InSb, p-type conduction by HSE06 with spin–orbit coupling => maximum S²σ/τ at 600 K for abs(S) ≥ 100 μV/K 12 ×10¹⁰ W/(m K² s), maximum S²σ/τ at 900 K for abs(S) ≥ 100 μV/K 26 ×10¹⁰ W/(m K² s)
MgAgAu2 [I4/mmm] by PBEsol with spin–orbit coupling => temperature coefficient of resistance (TCR) at 300 K 0.35 % per K, volume resistivity at 77 K 0.97 μΩ-cm, lowest 8 nm nanowire resistivity among the three axes at 300 K 15 μΩ-cm, current-weighted carrier mean free path ℓ (300 K) 20 nm, τ_Drude (300 K) 16 fs, electronic thermal conductivity from the Wiedemann–Franz law at 300 K 160 W/(m K)